First-principles data

CsPdSe (C2/m, No. 12) | r2SCAN | formation energy per atom: -0.85 eV per atom
Ta₄SbS (Pmma, No. 51) | r2SCAN | formation energy per atom: -0.42 eV per atom
Ag₂BeSiO₄ (Pc, No. 7) | r2SCAN | calculated density: 5.87 g/cm^3 | energy above the convex hull of competing phases: 15 meV per atom | cohesive energy: 5.11 eV per atom
Na₃AuO₂ (Ibam, No. 72) | HSE06 | computed direct gap E_g^dir: 2.59 eV | computed E_g^SOC: 2.34 eV
Pb₃O₂(OH)₂·H₂O (P4₂/nmc, No. 137) | vdW-DF-cx | net magnetization: 0.00 μB per atom
Be₄TeO₇ (F4̄3m, No. 216) | r2SCAN | net magnetization: 0.00 μB per atom
NbO2F (P3121) | r2SCAN+rVV10 | B_0: 104 GPa; vs lab value: NbO2F (Pm-3m): bulk modulus = 24.8 GPa
Ti3O (P312) | r2SCAN | modulus of elasticity in shear: 75 GPa | Young's modulus (Y): 195 GPa
PrGeBO₅ (P3₁, No. 144) | r2SCAN | formation energy per atom: -2.73 eV per atom
Li₂MgNi₃O₈ (P4₃32, No. 212), (100) slab, spin-unpolarized | r2SCAN | ionisation energy: 5.95 eV
Na₅Al₃₂Ge₄ (P4mm, No. 99) | r2SCAN+rVV10 | crystal elongation from the Wulff construction: 1 | ECS flatness: 4.33 | Wulff area fraction of the main facet family: 70 % | weighted surface energy γ̄ (Wulff shape): 0.45 J m⁻² | E_form (5 nm NP): 0.042 eV per atom | sphericity of the Wulff shape: 0.65
TlScTe₂ (R3̄m, No. 166), (0001) slab, alternative termination | r2SCAN+rVV10 (remark: may be polar) | surface energy: 0.68 J m⁻²